Computed values

hcp elemental terbium | r²SCAN+D4 (remark: 4f moments left out) | local spin moment on Tb: 0.22 Bohr magnetons [expt.: ordered moment 9.5 μB (hcp, for Tb, neutron diffraction)]